Computed values

melt-quenched amorphous NbSiZrOx (Nb:Si:Zr = 61:26:13) / r2SCAN+rVV10 (remark: a learned potential made the glass; the cells have voids; this method failed its lab check; its conductivities tend to be low) / harmonic (Allen-Feldman) thermal conductivity at 100 K 0.381 W m-1 K-1 / harmonic (Allen-Feldman) thermal conductivity at 150 K 0.513 W m-1 K-1 / harmonic (Allen-Feldman) thermal conductivity at 200 K 0.607 W m-1 K-1 / harmonic (Allen-Feldman) thermal conductivity at 250 K 0.676 W m-1 K-1 / harmonic (Allen-Feldman) thermal conductivity at 400 K 0.799 W m-1 K-1 / harmonic (Allen-Feldman) thermal conductivity at 500 K 0.842 W m-1 K-1
amorphous Ti82La18 oxide / r2SCAN+rVV10 (remark: a learned potential made the glass; this method failed its lab check; its conductivities tend to be low) / harmonic (Allen-Feldman) thermal conductivity at 100 K 0.477 W m-1 K-1 / harmonic (Allen-Feldman) thermal conductivity at 150 K 0.695 W m-1 K-1 / harmonic (Allen-Feldman) thermal conductivity at 200 K 0.856 W m-1 K-1 / harmonic (Allen-Feldman) thermal conductivity at 250 K 0.971 W m-1 K-1 / harmonic (Allen-Feldman) thermal conductivity at 400 K 1.16 W m-1 K-1 / harmonic (Allen-Feldman) thermal conductivity at 500 K 1.21 W m-1 K-1
amorphous In88Si6Sn6 oxide / r2SCAN+rVV10 (remark: a learned potential made the glass; this method failed its lab check; its conductivities tend to be low) / harmonic (Allen-Feldman) thermal conductivity at 600 K 0.852 W m-1 K-1
amorphous Hf37La31Al25Zr7 oxynitride with 22% N / r2SCAN+rVV10 (remark: a learned potential made the glass; this method failed its lab check; its conductivities tend to be low) / harmonic (Allen-Feldman) thermal conductivity at 600 K 0.860 W m-1 K-1
amorphous Sn15Ge14Te71 / r2SCAN+rVV10 (remark: a learned potential made the glass; this method failed its lab check; its conductivities tend to be low) / harmonic (Allen-Feldman) thermal conductivity at 600 K 0.146 W m-1 K-1
amorphous C53Si47 at 2.746 g/cm³ / r2SCAN+rVV10 (remark: a learned potential made the glass; this method failed its lab check; its conductivities tend to be low) / harmonic (Allen-Feldman) thermal conductivity at 100 K 0.544 W m-1 K-1 / harmonic (Allen-Feldman) thermal conductivity at 150 K 0.883 W m-1 K-1 / harmonic (Allen-Feldman) thermal conductivity at 200 K 1.12 W m-1 K-1 / harmonic (Allen-Feldman) thermal conductivity at 250 K 1.29 W m-1 K-1 / harmonic (Allen-Feldman) thermal conductivity at 400 K 1.54 W m-1 K-1 / harmonic (Allen-Feldman) thermal conductivity at 500 K 1.61 W m-1 K-1
amorphous Si73N27 at 2.443 g/cm³ / r2SCAN+rVV10 (remark: a learned potential made the glass; this method failed its lab check; its conductivities tend to be low) / harmonic (Allen-Feldman) thermal conductivity at 100 K 0.426 W m-1 K-1 / harmonic (Allen-Feldman) thermal conductivity at 150 K 0.595 W m-1 K-1 / harmonic (Allen-Feldman) thermal conductivity at 200 K 0.700 W m-1 K-1 / harmonic (Allen-Feldman) thermal conductivity at 250 K 0.766 W m-1 K-1 / harmonic (Allen-Feldman) thermal conductivity at 400 K 0.858 W m-1 K-1 / harmonic (Allen-Feldman) thermal conductivity at 500 K 0.884 W m-1 K-1
amorphous Sb46Se54 / r2SCAN+rVV10 (remark: a learned potential made the glass; this method failed its lab check; its conductivities tend to be low) / harmonic (Allen-Feldman) thermal conductivity at 600 K 0.181 W m-1 K-1
melt-quenched amorphous ZnAlOx (Zn:Al = 67:33) / r2SCAN+rVV10 (remark: a learned potential made the glass; this method failed its lab check; its conductivities tend to be low) / harmonic (Allen-Feldman) thermal conductivity at 100 K 0.439 W m-1 K-1 / harmonic (Allen-Feldman) thermal conductivity at 150 K 0.571 W m-1 K-1 / harmonic (Allen-Feldman) thermal conductivity at 200 K 0.661 W m-1 K-1 / harmonic (Allen-Feldman) thermal conductivity at 250 K 0.724 W m-1 K-1 / harmonic (Allen-Feldman) thermal conductivity at 400 K 0.826 W m-1 K-1 / harmonic (Allen-Feldman) thermal conductivity at 500 K 0.858 W m-1 K-1
melt-quenched amorphous AlTaHfSiOx (Al:Ta:Hf:Si = 29:27:25:19) / r2SCAN+rVV10 (remark: a learned potential made the glass; this method failed its lab check; its conductivities tend to be low) / harmonic (Allen-Feldman) thermal conductivity at 600 K 0.850 W m-1 K-1
amorphous Ge35Se36Te29 / r2SCAN+rVV10 (remark: a learned potential made the glass; this method failed its lab check; its conductivities tend to be low) / harmonic (Allen-Feldman) thermal conductivity at 100 K 0.131 W m-1 K-1 / harmonic (Allen-Feldman) thermal conductivity at 150 K 0.138 W m-1 K-1 / harmonic (Allen-Feldman) thermal conductivity at 200 K 0.140 W m-1 K-1 / harmonic (Allen-Feldman) thermal conductivity at 250 K 0.142 W m-1 K-1 / harmonic (Allen-Feldman) thermal conductivity at 400 K 0.143 W m-1 K-1 / harmonic (Allen-Feldman) thermal conductivity at 500 K 0.144 W m-1 K-1
amorphous Ge37Te50Se13 / r2SCAN+rVV10 (remark: a learned potential made the glass; this method failed its lab check; its conductivities tend to be low) / harmonic (Allen-Feldman) thermal conductivity at 600 K 0.143 W m-1 K-1
amorphous Ge40Te37Se23 / r2SCAN+rVV10 (remark: a learned potential made the glass; this method failed its lab check; its conductivities tend to be low) / harmonic (Allen-Feldman) thermal conductivity at 100 K 0.140 W m-1 K-1 / harmonic (Allen-Feldman) thermal conductivity at 150 K 0.147 W m-1 K-1 / harmonic (Allen-Feldman) thermal conductivity at 200 K 0.149 W m-1 K-1 / harmonic (Allen-Feldman) thermal conductivity at 250 K 0.151 W m-1 K-1 / harmonic (Allen-Feldman) thermal conductivity at 400 K 0.152 W m-1 K-1 / harmonic (Allen-Feldman) thermal conductivity at 500 K 0.152 W m-1 K-1
melt-quenched amorphous SiBNaOx (Si:B:Na = 50:25:25) / r2SCAN+rVV10 (remark: a learned potential made the glass; the cells have voids; this method failed its lab check; its conductivities tend to be low) / harmonic (Allen-Feldman) thermal conductivity at 600 K 0.812 W m-1 K-1
amorphous Sn52Zn35W13 oxide / r2SCAN+rVV10 (remark: a learned potential made the glass; this method failed its lab check; its conductivities tend to be low) / harmonic (Allen-Feldman) thermal conductivity at 600 K 0.883 W m-1 K-1
melt-quenched amorphous GeSbTe (atomic ratio Ge:Sb:Te = 27.3:18.2:54.5) / r2SCAN+rVV10 (remark: a learned potential made the glass; this method failed its lab check; its conductivities tend to be low) / harmonic (Allen-Feldman) thermal conductivity at 600 K 0.157 W m-1 K-1
melt-quenched amorphous Ge–Te–S (35 at.% Ge, 34 at.% Te and 31 at.% S) / r2SCAN+rVV10 (remark: a learned potential made the glass; this method failed its lab check; its conductivities tend to be low) / harmonic (Allen-Feldman) thermal conductivity at 600 K 0.148 W m-1 K-1
melt-quenched amorphous TiPbNbOx (Ti:Pb:Nb = 71:20:9) / r2SCAN+rVV10 (remark: a learned potential made the glass; this method failed its lab check; its conductivities tend to be low) / harmonic (Allen-Feldman) thermal conductivity at 600 K 1.06 W m-1 K-1
melt-quenched amorphous Si:H (43 at.% H, density 1.873 g/cm³) / r2SCAN+rVV10 (remark: a learned potential made the glass; this method failed its lab check; its conductivities tend to be low) / harmonic (Allen-Feldman) thermal conductivity at 600 K 0.514 W m-1 K-1
amorphous Ti38Zr30Nb19Si13 oxide / r2SCAN+rVV10 (remark: a learned potential made the glass; this method failed its lab check; its conductivities tend to be low) / harmonic (Allen-Feldman) thermal conductivity at 100 K 0.453 W m-1 K-1 / harmonic (Allen-Feldman) thermal conductivity at 150 K 0.642 W m-1 K-1 / harmonic (Allen-Feldman) thermal conductivity at 200 K 0.780 W m-1 K-1 / harmonic (Allen-Feldman) thermal conductivity at 250 K 0.881 W m-1 K-1 / harmonic (Allen-Feldman) thermal conductivity at 400 K 1.05 W m-1 K-1 / harmonic (Allen-Feldman) thermal conductivity at 500 K 1.10 W m-1 K-1
melt-quenched amorphous ZnSnInGaOx (Zn:Sn:In:Ga = 33:26:21:20) / r2SCAN+rVV10 (remark: a learned potential made the glass; this method failed its lab check; its conductivities tend to be low) / harmonic (Allen-Feldman) thermal conductivity at 600 K 0.912 W m-1 K-1
melt-quenched amorphous Li2O-doped GeO2 (5 mol% Li2O) / r2SCAN+rVV10 (remark: a learned potential made the glass; the cells have voids; this method failed its lab check; its conductivities tend to be low) / harmonic (Allen-Feldman) thermal conductivity at 100 K 0.358 W m-1 K-1 / harmonic (Allen-Feldman) thermal conductivity at 150 K 0.452 W m-1 K-1 / harmonic (Allen-Feldman) thermal conductivity at 200 K 0.508 W m-1 K-1 / harmonic (Allen-Feldman) thermal conductivity at 250 K 0.546 W m-1 K-1 / harmonic (Allen-Feldman) thermal conductivity at 400 K 0.609 W m-1 K-1 / harmonic (Allen-Feldman) thermal conductivity at 500 K 0.631 W m-1 K-1
melt-quenched amorphous Hf-Al-Si-O-N (cation ratio Hf:Al:Si = 41:39:20, N/(N+O) = 0.45) / r2SCAN+rVV10 (remark: a learned potential made the glass; this method failed its lab check; its conductivities tend to be low) / harmonic (Allen-Feldman) thermal conductivity at 100 K 0.340 W m-1 K-1 / harmonic (Allen-Feldman) thermal conductivity at 150 K 0.504 W m-1 K-1 / harmonic (Allen-Feldman) thermal conductivity at 200 K 0.639 W m-1 K-1 / harmonic (Allen-Feldman) thermal conductivity at 250 K 0.743 W m-1 K-1 / harmonic (Allen-Feldman) thermal conductivity at 400 K 0.924 W m-1 K-1 / harmonic (Allen-Feldman) thermal conductivity at 500 K 0.985 W m-1 K-1
melt-quenched amorphous YHfOx (Y:Hf = 54:46) / r2SCAN+rVV10 (remark: a learned potential made the glass; this method failed its lab check; its conductivities tend to be low) / harmonic (Allen-Feldman) thermal conductivity at 100 K 0.435 W m-1 K-1 / harmonic (Allen-Feldman) thermal conductivity at 150 K 0.597 W m-1 K-1 / harmonic (Allen-Feldman) thermal conductivity at 200 K 0.712 W m-1 K-1 / harmonic (Allen-Feldman) thermal conductivity at 250 K 0.790 W m-1 K-1 / harmonic (Allen-Feldman) thermal conductivity at 400 K 0.909 W m-1 K-1 / harmonic (Allen-Feldman) thermal conductivity at 500 K 0.944 W m-1 K-1
melt-quenched amorphous In–Te–Se–S (12 at.% In, 71 at.% Te, 6 at.% Se and 11 at.% S) / r2SCAN+rVV10 (remark: a learned potential made the glass; the alloy has partly unmixed; this method failed its lab check; its conductivities tend to be low) / harmonic (Allen-Feldman) thermal conductivity at 100 K 0.136 W m-1 K-1 / harmonic (Allen-Feldman) thermal conductivity at 150 K 0.141 W m-1 K-1 / harmonic (Allen-Feldman) thermal conductivity at 200 K 0.143 W m-1 K-1 / harmonic (Allen-Feldman) thermal conductivity at 250 K 0.144 W m-1 K-1 / harmonic (Allen-Feldman) thermal conductivity at 400 K 0.146 W m-1 K-1 / harmonic (Allen-Feldman) thermal conductivity at 500 K 0.146 W m-1 K-1
melt-quenched amorphous Ge–As–Te–S (30 at.% Ge, 7 at.% As, 28 at.% Te and 35 at.% S) / r2SCAN+rVV10 (remark: a learned potential made the glass; this method failed its lab check; its conductivities tend to be low) / harmonic (Allen-Feldman) thermal conductivity at 100 K 0.132 W m-1 K-1 / harmonic (Allen-Feldman) thermal conductivity at 150 K 0.141 W m-1 K-1 / harmonic (Allen-Feldman) thermal conductivity at 200 K 0.146 W m-1 K-1 / harmonic (Allen-Feldman) thermal conductivity at 250 K 0.148 W m-1 K-1 / harmonic (Allen-Feldman) thermal conductivity at 400 K 0.152 W m-1 K-1 / harmonic (Allen-Feldman) thermal conductivity at 500 K 0.152 W m-1 K-1
melt-quenched amorphous Ge–Se–S (31 at.% Ge, 19 at.% Se and 50 at.% S) / r2SCAN+rVV10 (remark: a learned potential made the glass; this method failed its lab check; its conductivities tend to be low) / harmonic (Allen-Feldman) thermal conductivity at 100 K 0.150 W m-1 K-1 / harmonic (Allen-Feldman) thermal conductivity at 150 K 0.166 W m-1 K-1 / harmonic (Allen-Feldman) thermal conductivity at 200 K 0.175 W m-1 K-1 / harmonic (Allen-Feldman) thermal conductivity at 250 K 0.180 W m-1 K-1 / harmonic (Allen-Feldman) thermal conductivity at 400 K 0.187 W m-1 K-1 / harmonic (Allen-Feldman) thermal conductivity at 500 K 0.188 W m-1 K-1
melt-quenched amorphous Si-Al-Mg-Zr-O-N (cation ratio Si:Al:Mg:Zr = 61:15:13:11, N/(N+O) = 0.45) / r2SCAN+rVV10 (remark: a learned potential made the glass; this method failed its lab check; its conductivities tend to be low) / harmonic (Allen-Feldman) thermal conductivity at 100 K 0.452 W m-1 K-1 / harmonic (Allen-Feldman) thermal conductivity at 150 K 0.685 W m-1 K-1 / harmonic (Allen-Feldman) thermal conductivity at 200 K 0.857 W m-1 K-1 / harmonic (Allen-Feldman) thermal conductivity at 250 K 0.983 W m-1 K-1 / harmonic (Allen-Feldman) thermal conductivity at 400 K 1.20 W m-1 K-1 / harmonic (Allen-Feldman) thermal conductivity at 500 K 1.28 W m-1 K-1
melt-quenched amorphous ZrHfNbAlOx (Zr:Hf:Nb:Al = 36:26:23:15) / r2SCAN+rVV10 (remark: a learned potential made the glass; this method failed its lab check; its conductivities tend to be low) / harmonic (Allen-Feldman) thermal conductivity at 600 K 1.10 W m-1 K-1
amorphous Si63Y25Al12 oxide / r2SCAN+rVV10 (remark: a learned potential made the glass; this method failed its lab check; its conductivities tend to be low) / harmonic (Allen-Feldman) thermal conductivity at 100 K 0.408 W m-1 K-1 / harmonic (Allen-Feldman) thermal conductivity at 150 K 0.551 W m-1 K-1 / harmonic (Allen-Feldman) thermal conductivity at 200 K 0.650 W m-1 K-1 / harmonic (Allen-Feldman) thermal conductivity at 250 K 0.722 W m-1 K-1 / harmonic (Allen-Feldman) thermal conductivity at 400 K 0.848 W m-1 K-1 / harmonic (Allen-Feldman) thermal conductivity at 500 K 0.894 W m-1 K-1
melt-quenched amorphous tantalum hafnium oxide (Hf/(Ta+Hf) = 0.2) / r2SCAN+rVV10 (remark: a learned potential made the glass; this method failed its lab check; its conductivities tend to be low) / harmonic (Allen-Feldman) thermal conductivity at 600 K 0.794 W m-1 K-1
melt-quenched amorphous Zn-Ga-In-O (cation ratio Zn:Ga:In = 69:22:9) / r2SCAN+rVV10 (remark: a learned potential made the glass; this method failed its lab check; its conductivities tend to be low) / harmonic (Allen-Feldman) thermal conductivity at 600 K 0.845 W m-1 K-1